Simulation summary

Formula, Symmetry, Theory, Average volume per atom [Å³ per atom]
W3VCN, Imm2, PET-MAD-S 1.6 (machine-learned potential), 11.8